r2SCAN predicts that the coherent (111) twin boundary in beryllium telluride (space group #216) (rotation twin, repeat distance 36 Å along the normal) (remark: not checked against measurements) has a calculated bandgap of the fault-free crystal of 2.376 eV.

r2SCAN predicts that cleavage fracture along a (110) sheet of H_i defects in gallium arsenide (space group #216) (hydrogen sheet of 8.8 atoms per nm², i.e. 2 per primitive 1×1 cell, uncharged cell, split between atomic planes separated by 2.00 Å, each half ending in gallium and arsenic) (remark: the guests' form in the crystal is probably only metastable; on a k-mesh that may miss the band edges) has a calculated band gap at a rigid opening of 0.25 Å of 0.82 eV, a calculated band gap at a rigid opening of 0.45 Å of 0.73 eV, a calculated band gap at a rigid opening of 0.6 Å of 0.68 eV, a calculated band gap at a rigid opening of 0.65 Å of 0.66 eV, a calculated band gap at a rigid opening of 0.9 Å of 0.59 eV and a calculated band gap at a rigid opening of 1.4 Å of 0.38 eV.